DFT results

With LDA, we obtain for a nanosheet of BiTeSe₄ (P-1) (number of layers: 1) a density of states within about 0.2 eV of the Fermi level of 0.466 states/eV per atom.
With SOGGA, we obtain for Hf₂Ag₇Au (Amm2) a volume of 17.3 Å³ per atom.
With HSE12s, we obtain for the (10-10) face of Pd₅AgSn₃ (P6₃/mcm) (13.7-Å-thick slab) a work function of 4.73 eV.
Calculations on an Ir(Pd) center in Zr₂Pd₂InSb (I-42d) (1-in-8 replacement) with r²SCAN yield a lattice constant a of 6.349 Å, a lattice constant c of 12.78 Å, a mean distance from the doped site to its 8 nearest neighbours of 2.737 Å and a change in volume per atom of 0.142 %.
With r²SCAN, we obtain for a P(V) center in VSe (P6₃/mmc) (1-in-18 replacement) (remark: not the ground state) a density of states within about 0.4 eV of the Fermi level of 0.212 states/eV per atom, a spin polarisation near the Fermi level of 48.03 %, a net spin moment of the cell of 49.85 μB and a largest spin moment on one atom of 2.667 μB.
With HSE, we obtain for CdZn₅O₆ (C222) a calculated widest gap near the Fermi level of 2.047 eV and a calculated gap between filled and empty levels of 2.047 eV.
With HSE, we obtain for a Ga(Pd)⁰ center in BaPdGa₆ (P4/mmm) (32-atom cell, μi = μi(pure element)) (remark: doubtful: it includes the strain energy of another functional's geometry) a formation energy of 1.50 eV.
With r²SCAN, we obtain for the (11-20) face of KLiRhF₆ (P312) (10.5-Å-thick slab) an ionization potential of 7.14 eV.
With rev-vdW-DF2, we obtain for a neutral W vacancy (8-fold site) in TaW2Mo4 (I4mm) (35-atom cell, from the pure elements) (remark: doubtful: it includes the strain energy of another functional's geometry) a formation energy of 3.76 eV.
With RPA@r2SCAN, we obtain for WNi₂Ru₂ (C2/m) an energy of mixing from WNi4 and WRu4 in the I4/m structure of 44.10 meV/atom.
Calculations on a Nb(Ta) center in HfZrTaS₆ (P3m1) (1-in-4 replacement) with r2SCAN+rVV10 yield a density of states within about 0.4 eV of the Fermi level of 0.267 states/eV per atom.
Calculations on a Sᵢ⁰ center in demicheleite-(I) (BiSI) (24-atom cell, μi = μi(pure element)) with MACE-MPA-0+D3(BJ) (machine-learned potential) yield a formation energy of 1.03 eV.
With MS0, we obtain for a Va(S)⁰ center (site 2 of 4) in TiPt₃S₈ (P-3m1) (48-atom cell, μi = μi(pure element)) (remark: doubtful: it includes the strain energy of another functional's geometry) a formation energy of 1.96 eV.
Calculations on CoNi₄ (I4/m) with r2SCAN+rVV10 yield a density of states within about 0.2 eV of the Fermi level of 1.135 states/eV per atom, a spin polarisation near the Fermi level of -75.96 % and a largest spin moment on one atom of 1.995 μB.
Calculations on the (110) face of MnAl (Pm-3m) (14.4-Å-thick slab) with r2SCAN+rVV10 yield a surface energy of 1.68 J/m².
With GAM, we obtain for a Va(Mn)⁰ center in MnCl₂Br₂ (P-1) (30-atom cell, μi = μi(pure element)) (remark: doubtful: it includes the strain energy of another functional's geometry) a formation energy of 2.98 eV.
With HSE, we obtain for an Au(Cr) center in L12-ordered CrPt₃ (25% Au substitution) a density of states within about 0.4 eV of the Fermi level of 0.660 states/eV per atom, a spin polarisation near the Fermi level of 21.32 %, a net spin moment of the cell of 12.73 μB and a largest spin moment on one atom of 3.359 μB.
Calculations on CaPdPtAu4 (I-4m2) with r2SCAN+SOC yield a volume of 18.4 Å³ per atom.
With r²SCAN, we obtain for La₄AsPTe₂ (Pmm2) a transverse speed of sound in a polycrystal of 2.433 km/s and an elastic Debye temperature of 255.0 K.
With r²SCAN, we obtain for PdNi₃ (R-3m) a density of states within about 0.2 eV of the Fermi level of 1.174 states/eV per atom, a mean Fermi velocity of 3.144 10⁵ m/s, a spin polarisation near the Fermi level of -73.19 %, a shear modulus (Hill average) of 86.93 GPa, a Young's modulus (Hill average) of 228.3 GPa and an elastic constant C11 of 338.1 GPa.
With MACE-MPA-0+D3(BJ) (machine-learned potential), we obtain for HfSnO₄ (I4₁/amd) a volume of 13.2 Å³ per atom.
With r²SCAN, we obtain for the (100) face of Li₃NbO₄ (I4/mmm) (10.2-Å-thick slab) a calculated smallest direct gap of 1.858 eV.
With HSE, we obtain for HfSn₂SiO₈ (Immm) a calculated band gap of 3.93 eV.
With vdW-DF2, we obtain for SrMgAl₃Si (P3m1) a formation energy of -0.20 eV per atom.